Simulation summary

HSE06 gives kesterite Cu2ZnGeTe4 a theoretical gap between filled and empty levels of 0.729 eV.
r2SCAN predicts that As incorporated on the S sublattice (site 1 of 5) in Cd5ZnS5Se (Cm) (20% As doping) has a theoretical gap between filled and empty levels of 0.000 eV.
HLE16 gives Sn incorporated on the vanadium sublattice in magnesium cobalt vanadium oxide MgCo2V2O8 (C2/m) (site fraction 1/4) a theoretical gap between filled and empty levels of 0.162 eV.
HSE06 gives a neutral Ge-on-Cd antisite defect in Ag2CdGeTe4 (I-4) (32-site supercell) a theoretical gap between filled and empty levels of 0.533 eV.
PBEsol gives Ga incorporated on the Cd sublattice in Pb3CdS2Se2 (R-3m) (site fraction 1/4) a theoretical gap between filled and empty levels of 0.000 eV.
LDA gives InGa2Sb3 (Cc) a theoretical gap between filled and empty levels of 0.017 eV.
HSE06 gives a neutral In vacancy (site 1 of 4) in In6N5As (Cm) (36-atom cell) a theoretical gap between filled and empty levels of 0.000 eV.
optB86b-vdW predicts that Ag incorporated on the Hg sublattice (site 1 of 3) in Cd5Hg3Se4Te4 (Pm) (site fraction 1/6) has a theoretical gap between filled and empty levels of 0.000 eV.